| Crystal | Space group | Case | Functional | Remark | Result |
|---|---|---|---|---|---|
| t-HfO₂ (110) slab in vacuum (P42/nmc, 5 cation layers) | - | pristine surface, fixed symmetry, indexed using lattice parameters 3.6, 3.6 and 5.2 Å | r2SCAN on r2SCAN+rVV10 geometries | not checked against measurements; keeps its phase only while its symmetry is held | surface energy (mean of both faces) 2.09 J/m²; energy relative to the bulk monoclinic (P21/c) phase 825.5 meV per cation; magnitude of the difference between its faces' vacuum levels 0.00 eV |
| a free-standing (011) film of 8 cation layers cut from monoclinic (P21/c) ZrO2 | - | with 3 × (O added as a peroxide) on each face per 38 Å² cell | LDA on r2SCAN+rVV10 geometries | not checked against measurements | surface energy (mean of both faces, relative to the crystal and free O2 at 0 K) 1.71 J/m²; energy relative to the bulk monoclinic (P21/c) phase and free O2 at 0 K 507.1 meV per cation; energy change from the bare film (per O added as a peroxide, taking up O2, negative if favorable) 0.019 eV; magnitude of the difference between its faces' vacuum levels 0.01 eV |
| free-standing Hf₀.₅Zr₀.₅O₂ slab (parent phase: polar orthorhombic Pca21, orientation: (101), cation layers: 8) | - | polar axis along c, alternating Hf and Zr planes, 4 H₂O adsorbed on each surface and 1 H⁺ transferred from the positive to the negative surface per 37 Å² cell | one-shot HSE06 on r2SCAN+rVV10 orbitals and geometries | not checked against measurements | surface energy (mean of both faces, relative to the crystal and free H2O at 0 K) -0.28 J/m²; energy relative to the bulk monoclinic (P21/c) phase and free H2O at 0 K -14.9 meV per cation; energy of the crystal that it was cut from relative to the bulk monoclinic (P21/c) phase 66.1 meV per cation; energy change from the bare film (per cell, taking up H2O, negative if favorable) -9.581 eV |
| HfSi(101) | Pnma | outer planes as cut: Hf/Si/Si/Si at depths of 0.0/0.1/0.4/1.2 Å, axes: 6.9 × 3.8 × 5.2 Å | RPBE//rev-vdW-DF2 | not checked against measurements | surface energy (at mid-range chemical potentials) 1.59 J/m² |
| CuAl | C2/m | (110) surface, outer planes as cut: Cu/Cu/Al/Cu at depths of 0.0/0.4/0.6/1.0 Å, axes: 12.1 × 4.1 × 6.9 Å | rev-vdW-DF2 | not checked against measurements | surface energy (at mid-range chemical potentials) 1.79 J/m²; surface energy (Al-poor limit) 1.77 J/m²; surface energy (Al-rich limit) 1.81 J/m² |
| 6-cation-layer brookite TiO₂(100) slab in vacuum | - | hkl in the 9.2 × 5.4 × 5.1 Å cell setting, 1 H₂O/28 Å² adsorbed on each face | r2SCAN on r2SCAN+rVV10 geometries | the same calculation in r2SCAN+rVV10 missed its lab check | surface energy (mean of both faces, relative to the crystal and free H2O at 0 K) 0.39 J/m²; energy change from the bare film (per H2O taken up, negative if favorable) -1.326 eV |
| Rh₂Si(102) | Pnma | outer planes as cut: Rh/Rh/Rh/Rh at depths of 0.0/0.4/0.6/0.7 Å, axes: 5.5 × 3.9 × 7.4 Å | rev-vdW-DF2 | not checked against measurements | surface energy (at mid-range chemical potentials) 2.90 J/m²; surface energy (Si-poor limit) 2.68 J/m²; surface energy (Si-rich limit) 3.12 J/m² |
| NiSi2 | - | (110) surface, fluorite structure, unreconstructed, terrace ending in a whole Si-Ni-Si layer, vicinal to (111), third lowest-energy edge termination in PBEsol at midway chemical potentials, whose least coordinated atom is Si with 3 neighbours, with 1 more Si atom per period than the crystal and its terraces would have | LDA on rescaled PBEsol geometries | not checked against measurements | surface energy (chemical potentials midway between the pure elements' limits) 2.24 J/m² |
| Cu | Fm-3m | (3 3 -1) surface, unreconstructed, vicinal to (110) | r2SCAN+rVV10 on rescaled PBEsol geometries | not checked against measurements | surface energy 2.06 J/m² |
| freestanding corundum-type Al₂O₃ (α phase, R3̄c) nanosheet with (011̄2) faces and a thickness of 7 cation layers | - | indices in the a, b, c = 4.8, 4.8, 13.0 Å setting, adsorbate-free | r2SCAN+rVV10 | not checked against measurements | surface energy (mean of both faces) 2.60 J/m²; energy relative to the bulk α (corundum, R-3c) phase 563.4 meV per cation; magnitude of the difference between its faces' vacuum levels 1.88 eV |
| freestanding corundum-type Ga₂O₃ (α phase, R3̄c) nanosheet with (011̄2) faces and a thickness of 10 cation layers | - | indices in the a, b, c = 5.0, 5.0, 13.4 Å setting, adsorbate-free | r2SCAN on r2SCAN+rVV10 geometries | not checked against measurements | surface energy (mean of both faces) 1.54 J/m²; energy relative to the bulk β (C2/m) phase 283.5 meV per cation; energy of the crystal that it was cut from relative to the bulk β (C2/m) phase 28.6 meV per cation; magnitude of the difference between its faces' vacuum levels 0.00 eV |
| Mo | Im-3m | (7 7 -2) surface, unreconstructed, vicinal to (110) | RPBE on rescaled PBEsol geometries | not checked against measurements | surface energy 2.82 J/m² |
| MoSi₂ | - | (2 1 1̄) surface plane, C11b structure, unreconstructed, vicinal to (110), third lowest-energy edge termination in PBEsol at midway chemical potentials, whose least coordinated atom is Mo with 5 neighbours, with 1 fewer Si atom per period than the crystal and its terraces would have | r2SCAN+rVV10 on rescaled PBEsol geometries | not checked against measurements | surface energy (chemical potentials midway between the pure elements' limits) 3.31 J/m² |
| a free-standing (100) film of 8 cation layers cut from rock salt (Fm-3m) MgO | - | bare | PBEsol on r2SCAN+rVV10 geometries | not checked against measurements | surface energy (mean of both faces) 1.00 J/m²; energy relative to the bulk rock salt (Fm-3m) phase 136.8 meV per cation; magnitude of the difference between its faces' vacuum levels 0.00 eV |
| unsupported (110) nanosheet of 16 cation layers taken from cubic rock-salt ZnO (Fm-3m) | - | without adsorbed species | r2SCAN on r2SCAN+rVV10 geometries | not checked against measurements | surface energy (mean of both faces) 1.76 J/m²; energy relative to the bulk wurtzite (P63mc) phase 379.1 meV per cation; energy of the crystal that it was cut from relative to the bulk wurtzite (P63mc) phase 203.3 meV per cation; magnitude of the difference between its faces' vacuum levels 0.00 eV |
| free-standing wz-AlN(101̄0) (bulk space group P6_3mc, thickness of 6 cation layers) | - | under -2% biaxial strain, clean surfaces | r2SCAN on r2SCAN+rVV10 geometries | not checked against measurements | surface energy (mean of both faces, relative to the equally strained crystal) 2.63 J/m²; energy relative to the bulk wurtzite (P63mc) phase without strain 429.8 meV per cation; energy of the equally strained crystal that it was cut from relative to the bulk wurtzite (P63mc) phase without strain 25.4 meV per cation; magnitude of the difference between its faces' vacuum levels 0.00 eV |